{"formula": "polar Pca2₁ phase of Hf0.5Zr0.5O2 with 6.25 cat.% Ga and 6.25 cat.% P", "case": "stress-free, one quasi-random Hf14Zr14Ga2P2O64 cell, single domain, axis 1 the long one and 3 along the polarization as counted from fluorite", "xc": "DFT-LDA", "remark": "not checked against measurements; functionals disagree widely", "piezoelectric constant e33 [C/m²]": -0.78}
{"formula": "polar orthorhombic (Pca21) Hf0.75Zr0.25O2 with Ti on 6.25% of the cation sites", "case": "stress-free, one quasi-random Hf23Zr7Ti2O64 cell, single domain, axis 1 the long one and 3 along the polarization as counted from fluorite", "xc": "HSE", "remark": "not checked against measurements", "piezoelectric constant e33 [C/m²]": -1.75, "piezoelectric constant e31 [C/m²]": -3.03, "piezoelectric constant e32 [C/m²]": -2.00, "piezoelectric constant e15 [C/m²]": -0.56, "piezoelectric constant e24 [C/m²]": 0.48}
{"formula": "polar orthorhombic (Pca21) ZrO2 with Ba on 6.25% of the cation sites and Ta on 12.5% of the cation sites", "case": "stress-free, one quasi-random Zr26Ta4Ba2O64 cell, single domain, axis 1 the long one and 3 along the polarization as counted from fluorite", "xc": "DFT-LDA", "remark": "not checked against measurements", "piezoelectric constant e33 [C/m²]": -1.62, "piezoelectric constant e31 [C/m²]": -1.58, "piezoelectric constant e32 [C/m²]": -2.07, "piezoelectric constant e15 [C/m²]": -0.21, "piezoelectric constant e24 [C/m²]": 0.66}
{"formula": "wurtzite-type ZnO with cadmium substituted on 8.33% of the cation sites", "case": "(0001) film at -1% biaxial strain, one quasi-random Zn44Cd4O48 cell, single domain", "xc": "GGA-PBEsol", "remark": "not checked against measurements; the gap is narrow, which makes responses unsure", "piezoelectric constant e33 [C/m²]": 1.16, "piezoelectric constant e31 [C/m²]": -0.73, "piezoelectric constant e15 [C/m²]": -0.55, "piezoelectric constant e31,f of a clamped film [C/m²]": -1.32}